Calculated properties

r2SCAN+SOC gives ZnMgAg2Pd4 in P4/mmm, #123 a density of states within about 0.2 eV of the Fermi level of 0.254 states/eV per atom.
DFT (PBEsol) predicts that Mn2Ga2Si in P-3m1 (-3% biaxial strain in the (0001) plane) has a density of states within about 0.2 eV of the Fermi level of 0.657 states/eV per atom, a spin polarisation near the Fermi level of 15.36 %, a largest spin moment on one atom of 1.644 μB, a magnetocrystalline anisotropy (positive for an easy axis) of 0.140 meV/atom, a magnetocrystalline anisotropy per volume (positive for an easy axis) of 1.710 MJ/m³ and an orbital moment of the most magnetic element of 0.025 μB.
DFT (PBEsol) gives HfTi2CrN4 in Cmmm, #65 (uniaxial strain ∥ [010]: +1%, transverse dimensions constant) a density of states within about 0.2 eV of the Fermi level of 0.414 states/eV per atom, a spin polarisation near the Fermi level of -13.81 %, a largest spin moment on one atom of 1.498 μB, an energy relative to the unstrained cell of 1.710 meV/atom and a uniaxial stress, positive in tension of 5.749 GPa.
WC gives AlB2-type ZrB2 a density of states within about 0.2 eV of the Fermi level of 0.109 states/eV per atom.
WC predicts that Al4CuLuGe2 in R-3m, #166 has a density of states within about 0.2 eV of the Fermi level of 0.159 states/eV per atom.
AM05 gives Sc5Sb4Se in I4/m, #87 a density of states within about 0.2 eV of the Fermi level of 0.279 states/eV per atom.
DFT (PBEsol) gives NbMoHf in P4/nmm, #129 a density of states within about 0.2 eV of the Fermi level of 1.245 states/eV per atom, a shear modulus (Hill average) of 30.75 GPa, a Young's modulus (Hill average) of 86.73 GPa, an elastic constant C11 of 272.7 GPa, an elastic constant C12 of 115.2 GPa and an elastic constant C13 of 112.2 GPa.
DFT (PBEsol) predicts that Zn5Au in Amm2, #38 has a density of states within about 0.2 eV of the Fermi level of 0.185 states/eV per atom and an energy relative to the Cmmm structure of -15.27 meV/atom.